DFT results

crystal; case; functional; remark; result
transition state for diffusion of Cl into the Mo/Si-terminated tetragonal MoSi2(110) surface; θ = 1.9 Cl atoms nm⁻², between the preferred surface site and the preferred subsurface site 2.15–4.3 Å deep; rev-vdW-DF2; the saddle leads to a state with a displaced host atom; "Δr_max (host atoms) 1.29 Å; deformation energy E_def of the host lattice 5.14 eV"
O/Pd(111) penetration TS; O coverage 5.0 nm⁻² (3 per cell), least strongly bound atom between its lowest-energy surface and subsurface (depth ≤ 2.15 Å) sites, others stay on the surface; rev-vdW-DF2; -; "largest O-induced displacement of a host atom (all O atoms in the cell combined) 0.93 Å; energy cost of the host-lattice distortion caused by all O atoms in the cell together 1.37 eV"
subsurface interstitial F under the Al-terminated NiAl(100) surface; the most weakly bound atom of an adsorbed layer of 4.5 F atoms/nm² (3 per cell), with the others left on the surface, most stable site up to 2.15 Å deep; rev-vdW-DF2; metastable, as a structure with another adatom moved lies lower; "largest F-induced displacement of a host atom (all F atoms in the cell combined) 1.03 Å; energy cost of the host-lattice distortion caused by all F atoms in the cell together 1.59 eV"
transition state for diffusion of F into the Si/Ti-terminated C54-TiSi2(131) surface; axes a < b < c, the most weakly bound atom of an adsorbed layer of 5.4 F atoms/nm² (4 per cell), with the others left on the surface, between its most stable site on the surface and that up to 2.15 Å deep; rev-vdW-DF2; the saddle leads to a state with a displaced host atom; "largest F-induced displacement of a host atom (all F atoms in the cell combined) 1.31 Å; energy cost of the host-lattice distortion caused by all F atoms in the cell together 2.12 eV"
Cl absorbed interstitially just beneath the CoSi₂(110) surface with Co/Si termination; most stable subsurface site within 2.15 Å of the surface, 1.2 Cl per nm²; rev-vdW-DF2; metastable, as a structure with a displaced host atom lies over 1 eV lower; "Δr_max (host atoms) 0.86 Å; deformation energy E_def of the host lattice 3.67 eV"
S/Ta(110) penetration TS; sulfur coverage 1.6 nm⁻², connecting the most favorable sites at most 2.15 Å and 2.15–4.3 Å beneath the surface; rev-vdW-DF2; the saddle leads to a state with a displaced host atom; "Δr_max (host atoms) 0.78 Å; deformation energy E_def of the host lattice 3.49 eV"
subsurface N interstitial at the Mo(321) stepped surface; most favorable subsurface site in the top 2.15 Å for the most weakly adsorbed atom at a coverage of 10.8 N atoms per nm² (6 per supercell), the rest left on the surface; rev-vdW-DF2; metastable, as a structure with another adatom moved lies lower; "largest N-induced displacement of a host atom (all N atoms in the cell combined) 1.01 Å; energy cost of the host-lattice distortion caused by all N atoms in the cell together 5.04 eV"
atomic N on the Al-terminated γ-TiAl(110) surface; indices of the four-atom cell, 1.5 N atoms/nm², most stable site; rev-vdW-DF2; -; "Δr_max (host atoms) 0.12 Å; deformation energy E_def of the host lattice 0.17 eV"
the transition state for diffusion of O into the Sc-terminated ScSi(010) surface; axes c < a < b, the most weakly bound atom of an adsorbed layer of 5.2 O atoms/nm² (3 per cell), with the others left on the surface, between its most stable site on the surface and that up to 2.15 Å deep; rev-vdW-DF2; -; "largest O-induced displacement of a host atom (all O atoms in the cell combined) 0.30 Å; energy cost of the host-lattice distortion caused by all O atoms in the cell together 0.90 eV"
fluorine atom adsorbed on the (100) surface of rhodium; 5.2 F/nm² adlayer (3 per cell), weakest-bound atom in its most stable position, in the presence of the other adatoms; rev-vdW-DF2; -; "largest F-induced displacement of a host atom (all F atoms in the cell combined) 0.07 Å; energy cost of the host-lattice distortion caused by all F atoms in the cell together 0.16 eV"
transition state for diffusion of H into the TiN(100) surface; H coverage 9.8 nm⁻² (7 per cell), least strongly bound atom between its lowest-energy surface and subsurface (depth ≤ 2.15 Å) sites, others stay on the surface; rev-vdW-DF2; the saddle leads to a state with another adatom moved; "largest H-induced displacement of a host atom (all H atoms in the cell combined) 0.42 Å; energy cost of the host-lattice distortion caused by all H atoms in the cell together 1.65 eV"
O/Ru(0001) penetration TS; O coverage 15.7 nm⁻² (9 per cell), least strongly bound atom between its lowest-energy surface and subsurface (depth ≤ 2.15 Å) sites, others stay on the surface; rev-vdW-DF2; -; "largest O-induced displacement of a host atom (all O atoms in the cell combined) 0.48 Å; energy cost of the host-lattice distortion caused by all O atoms in the cell together 3.88 eV"
N penetration TS at IrAl(110) (Al/Ir-terminated); N coverage 5.9 nm⁻² (3 per cell), least strongly bound atom between its lowest-energy surface and subsurface (depth ≤ 2.15 Å) sites, others stay on the surface; rev-vdW-DF2; "the layer reconstructs the surface, and other reconstructions may be lower; the saddle leads to a state with another adatom moved"; "largest N-induced displacement of a host atom (all N atoms in the cell combined) 1.08 Å; energy cost of the host-lattice distortion caused by all N atoms in the cell together 2.44 eV"
P penetration TS at NiSi(111) (Ni/Si-terminated); cell axes b < a < c, 1.3 P per nm², linking the favoured site ≤ 2.15 Å deep and the favoured site 2.15–4.3 Å deep; rev-vdW-DF2; the saddle leads to a state with a displaced host atom; "Δr_max (host atoms) 0.69 Å; deformation energy E_def of the host lattice 2.40 eV"
atomic N on the Cu(100) surface; the most weakly bound atom of an adsorbed layer of 5.1 N atoms/nm² (3 per cell), with the others left on the surface, most stable site; rev-vdW-DF2; metastable, as a structure with two adatoms bonded lies lower; "largest N-induced displacement of a host atom (all N atoms in the cell combined) 0.35 Å; energy cost of the host-lattice distortion caused by all N atoms in the cell together 0.59 eV"
F/W(100) penetration TS; fluorine coverage 1.2 nm⁻², connecting the most favorable sites at most 2.15 Å and 2.15–4.3 Å beneath the surface; rev-vdW-DF2; -; "Δr_max (host atoms) 0.40 Å; deformation energy E_def of the host lattice 2.74 eV"